DFT results

| Crystal | Space group | Case | Method | Remark | Result |
|---|---|---|---|---|---|
| PdInNiSn2 | P3m1 | at the lattice parameters of PdAuNiSn2 | DFT (r2SCAN) | - | DOS within ~0.2 eV of EF 0.443 states/eV per atom |
| Mg3Si2 | P4/mbm | - | PET-OMat-S (machine-learned potential) | without LO-TO splitting | maximum zone-center phonon frequency (no LO-TO splitting) 401 cm⁻¹ |
| ordered Hf0.5Zr0.5O2 | I-4m2 | under biaxial strain of -0.75% in the (001) plane | DFT (r2SCAN) | without LO-TO splitting | maximum zone-center phonon frequency (no LO-TO splitting) 663 cm⁻¹ |
| Ba2Mg2As2O | P63/mmc | - | N12-SX | - | calculated Eg^dir 2.050 eV |
| chalcopyrite ZnSiSb2 | - | - | DFT-PBEsol | - | electron band mass 0.15 m₀ |
| ordered Hf0.5Ti0.5S3 | Pm | - | r²SCAN+D3(BJ) | without LO-TO splitting | maximum zone-center phonon frequency (no LO-TO splitting) 576 cm⁻¹ |
| GaSiO3 | P-31m | - | BEEF-vdW | - | formation enthalpy -2.26 eV/atom |
| Mg2Hf2Zr | I4/mmm | - | DFT-PBEsol | - | stiffness matrix element C33 83.30 GPa; stiffness matrix element C44 65.75 GPa; polycrystalline Poisson's ratio ν (Hill average) 0.253; vL (polycrystal) 4.099 km s⁻¹; transverse elastic wave velocity in the polycrystal 2.357 km s⁻¹; Debye characteristic temperature from elastic data 279.1 K |
| Cs2RuBr5Cl | I4mm | - | hybrid DFT (HSE06) | - | calculated E_gap 1.61 eV |
| Sc2InN3 | P-3m1 | at 8 gigapascals | hybrid DFT (HSE06) | - | calculated Eg^dir 3.317 eV |
| Al3PAsSb | P3m1 | - | DFT (r2SCAN) | - | mean atomic volume 24.1 A^3/atom |
| Si2CGe | I-42d | - | GFN1-xTB (tight binding) | - | calculated Eg^dir 0.877 eV |